First-principles data

At the PBEsol level, Fe2Mn5CoAl4 in I4mm (remark: doubtful) shows a density of states within about 0.4 eV of the Fermi level of 0.869 states/eV per atom, a spin polarisation near the Fermi level of -14.46 %, a shear modulus (Hill average) of 94.66 GPa, a Young's modulus (Hill average) of 237.3 GPa, a highest zone-centre vibration of the computed cell of 374.8 cm⁻¹ and a largest spin moment on one atom of 2.126 μB.
According to PBEsol, Hf2GaZn3 in R-3m has an elastic constant C33 of 219.7 GPa, an elastic constant C44 of 79.78 GPa, a Drude plasma energy (mean over directions) of 3.957 eV, a Drude plasma energy (in the basal plane) of 3.949 eV, a Drude plasma energy (along c) of 3.973 eV and a resistivity times mean free path, ρλ (mean over directions) of 12.28 10⁻¹⁶ Ω m².